Formula; Case; Functional; Remark; Result
O interstitial in amorphous InGaZnO4; at a site where it rests at charge 0 as a peroxide ion, with O bonded to Ga at 2.05 Å, and O bonded to In at 2.15 Å, In at 2.21 Å, In at 2.65 Å, Fermi level at the conduction band minimum, against ½O2; DD-PBE0; "a learned potential made the glass; not checked against measurements, and a related check on crystals missed; a single hole may be bound too weakly; one site in one model"; charged-state formation energy (q = -1) 0.21 eV
CH3CH2CH on the (110) surface of molybdenum; -; r2SCAN+rVV10//rev-vdW-DF2; the same calculation in rev-vdW-DF2 missed its lab check; reaction energy of formation from gaseous CH4 and gaseous H2 1.38 eV
CH2NCC adsorbed on the Ni/Si-terminated NiSi(111) surface; -; optB88-vdW//rev-vdW-DF2; the same calculation in rev-vdW-DF2 missed its lab check; ΔEf (vs. CH4(g), NH3(g), H2(g)) 4.50 eV
fluorine substituting for oxygen in amorphous indium gallium zinc oxide (In:Ga:Zn = 1:1:4); EF at the CB minimum, chemical potentials set to half the F2 and O2 energies, oxygen site previously 1.86 Å from Ga, 2.06 Å from Zn and 2.09 Å from In; DD-PBE0; "a learned potential made the glass; not checked against measurements; one site in one model; may include the glass's own relaxation"; charged-state formation energy (q = +1) -0.73 eV
Mo(HCl)(NH)Cl4 adsorbed on Mo/N-terminated β-Mo2N(001); -; rev-vdW-DF2; this method missed its lab check; E_form using solid Mo and HCl, NH3 and H2 gases as references -5.52 eV
CH3CC adsorbed on Al/Co-terminated CoAl(110); -; optB88-vdW//rev-vdW-DF2; the same calculation in rev-vdW-DF2 missed its lab check; reaction energy of formation from gaseous CH4 and gaseous H2 2.81 eV
Ru(cyclo[CCHCHCHCHCH])(chd) adsorbed on Ru(0001) precovered with 3.8 CO per nm²; 1.59 nm² cell, chd: 1,3-cyclohexadiene; optB88-vdW//rev-vdW-DF2; the same calculation in rev-vdW-DF2 missed its lab check on clean surfaces; "formation energy relative to Ru(s), CH4(g) and H2(g) 10.04 eV; coverage-induced change in adsorption energy from the clean surface (positive if weaker) -0.17 eV"
interstitial O near the interfaces of the Si(001)/SiO2/HfO2 stack; 1.1 Å into the amorphous SiO2 from interface 1, the upper (001) face of Si against SiO2, bonded to 2 Si at charge 0, bonded to 2 Si at charge -2, Fermi level at the VBM of Si, against O2 molecules; r2SCAN; "one site in one model; the defect moves or rebonds away from this site; not converged with the cell's size; its depth differs with its charge; not checked against measurements"; ΔHf (q = -2) -2.55 eV